According to r2SCAN+rVV10, SiH2(NHtBu)2 adsorbed on bare W(110) (molecular adsorption, coverage 0.67 nm⁻²) has a shortest Si(adsorbate)-W(surface) bond length of 2.49 Å, a shortest N(adsorbate)-W(surface) bond length of 2.50 Å, a shortest H(adsorbate)-W(surface) bond length of 1.81 Å, a largest change in Si–H bond distance upon adsorption of 0.205 Å, a largest change in Si–N bond distance upon adsorption of 0.089 Å and a largest change in C–N bond distance upon adsorption of 0.035 Å.